Simulation summary

PBE0 predicts that ordered LiAl0.5Ga0.5Te1.25Se0.75 (#1) (remark: doubtful: it includes the strain energy of another functional's geometry) has an energy of mixing from Li2AlGaTe4 and Li2AlGaSe4 in the Pc structure of 8.703 meV/atom.